Formula	Symmetry	Theory	Frequency of the lowest-lying optic mode at the Brillouin-zone centre (r²SCAN, imaginary taken as negative) [cm-1]	Highest q = 0 phonon frequency from the analytic part of the r2SCAN dynamical matrix [cm-1]	ω_min at cell-doubling q-points (r2SCAN, negative if imaginary) [cm-1]	Wavenumber of the largest imaginary mode at the r²SCAN level (written as negative, 0 if absent) [cm-1]	ω_max (r2SCAN) [cm-1]	avg. phonon freq. (DFT, r2SCAN) [cm-1]
Ti2CuN	P6_3/mmc, hexagonal	r²SCAN, harmonic	46	591	30	0	615	301
MnAu8Sc7S16	C2/m, monoclinic	r²SCAN, harmonic	19	427	12	0	427	200